Li1 Te2 Yb1 in P4/mmm, #123 | HSE06 (remark: 4f levels left out) | calculated band gap: 0.42 eV